Simulation summary

According to r²SCAN+rVV10, polar orthorhombic (Pca21) ZrO2 with La on 3.12% of the cation sites and V on 3.12% of the cation sites (cell and ions relaxed to zero stress, single Zr30LaVO64 SQS cell, single-domain state, 1 along the long axis, 3 along P measured from the fluorite phase) (remark: not checked against measurements) has an e33 of -1.96 C m⁻², an e31 of -2.37 C m⁻², an e32 of -2.06 C m⁻², an e15 of -0.40 C m⁻² and an e24 of 0.78 C m⁻².
According to r²SCAN+rVV10, polar orthorhombic (Pca21) HfO2 with Mg on 6.25% of the cation sites and Mo on 6.25% of the cation sites (cell and ions relaxed to zero stress, single Hf28Mg2Mo2O64 SQS cell, single-domain state, 1 along the long axis, 3 along P measured from the fluorite phase) (remark: not checked against measurements) has an e33 of -1.53 C m⁻², an e31 of -2.27 C m⁻², an e32 of -1.60 C m⁻², an e15 of -0.34 C m⁻² and an e24 of 0.68 C m⁻².
At the DFT-r2SCAN level, wurtzite-structure GaN with 33.3% of its cation sites occupied by Lu ((0001) layer biaxially strained by +2%, one quasi-random Ga32Lu16N48 structure, one polar domain) (remark: not checked against measurements) shows an e33 of 2.23 C m⁻², an e31 of -0.48 C m⁻², an e15 of -0.15 C m⁻² and an e31,f of -1.73 C m⁻².
According to r²SCAN+rVV10, polar orthorhombic (Pca21) HfO2 with La on 6.25% of the cation sites and compensating vacancies on 1.56% of the O sites, with the dopants filling adjacent cation planes in turn, normal to the polar phase's b axis (zero external stress, Hf30La2O63 periodic cell, one domain, index 1 for the long axis and 3 for the polar axis, pointing along P relative to fluorite) (remark: not checked against measurements) has an e33 of -1.70 C m⁻², an e31 of -1.88 C m⁻², an e32 of -1.51 C m⁻², an e15 of -0.37 C m⁻² and an e24 of 0.57 C m⁻².